Q: What does DFT-PBE give for the point defect Zr_Nb in C15 Co2Nb [Fd-3m, cubic] (sublattice concentration 1/8)?
A: The substitution energy is -0.4 eV.

Q: What does SevenNet-l3i5 (machine-learned potential) give for the point defect C_N (next to 4 Nb and 2 Ta) in ordered Ta0.5Nb0.5N [Pmm2, orthorhombic] (sublattice concentration 1/16)?
A: The substitution energy is 1.8 eV.

Q: What does PET-OMat-S (machine-learned potential) give for the point defect Sb_Se in gray selenium (Se) (sublattice concentration 1/27) (remark: doubtful: it includes the strain energy of another functional's geometry)?
A: The substitution energy is -0.3 eV.

Q: What does r2SCAN+rVV10 give for the point defect Fe_Rh (12-fold site) in Rh3Si2 [P-3m1, trigonal] (sublattice concentration 1/18) (remark: doubtful: it includes the strain energy of another functional's geometry)?
A: The substitution energy is 1.4 eV.

Q: What does DFT-PBEsol give for the point defect Pb_Ga in ordered In0.5Ga0.25Al0.25As [R3m, rhombohedral] (sublattice concentration 1/4)?
A: The substitution energy is 1.3 eV.

Task: estimate the optB88-vdW result for the point defect Pt_Ag (site 2 of 2) in InAg3 [Cmmm, orthorhombic] (doped at 1 in 24, biaxially strained by +0.5% in the (110) plane) (remark: doubtful: it includes the strain energy of another functional's geometry).
Answer: substitution energy -0.5 eV

Task: estimate the DFT-r2SCAN result for the point defect Zn_Mn in manganese sulfide [I-4m2, tetragonal] (sublattice concentration 1/16).
Answer: substitution energy 0.4 eV

Task: estimate the WC result for the point defect Al_Ga in ordered In0.5Ga0.5As0.5Sb0.5 [Pmm2, orthorhombic] (sublattice concentration 1/8) (remark: doubtful: it includes the strain energy of another functional's geometry).
Answer: substitution energy -0.2 eV

Q: What does DFT (LDA) give for the point defect Mn_Si in zinc-blende Si0.5Ge0.5 (sublattice concentration 1/16) (remark: doubtful: it includes the strain energy of another functional's geometry)?
A: The substitution energy is 2.4 eV.

Q: What does DFT (LDA) give for the point defect Cu_Mg in SnMgSSe [R3m, rhombohedral] (sublattice concentration 1/7)?
A: The substitution energy is 2.5 eV.

Q: What does DFT-PBE give for the point defect C_N (site 4 of 4) in Hf3Pb3N8 [Imm2, orthorhombic] (sublattice concentration 1/16) (remark: doubtful)?
A: The substitution energy is 3.3 eV.

Q: What does DFT (LDA) give for the point defect Hg_Ga in ordered AgGa0.5Al0.5Se2 [I-4, tetragonal] (sublattice concentration 1/4) (remark: doubtful: it includes the strain energy of another functional's geometry)?
A: The substitution energy is 1.7 eV.

Q: What does r2SCAN+D3(BJ) give for Nb substituting for Sn in SnPtS2Se2 [P3m1] (1 in 4)?
A: The substitution energy is -1.4 eV.

Task: estimate the PBE+D3(BJ) result for Bi substituting for Mo (site 1 of 3) in NbMo3S8 [Pmm2] (1 in 6).
Answer: substitution energy 5.6 eV

Task: estimate the DFT-PBEsol result for the point defect Si_Al (site 1 of 3) in ordered Al1.5Ga0.5O3 [Cm, monoclinic] (sublattice concentration 1/9).
Answer: substitution energy 3.7 eV

Q: What does PET-OMat-S+D3(BJ) (machine-learned potential) give for the point defect Cd_Zn (site 1 of 4) in ordered Hg0.5Zn0.5S0.75Se0.25 [P3m1, trigonal] (sublattice concentration 1/12)?
A: The substitution energy is 0.1 eV.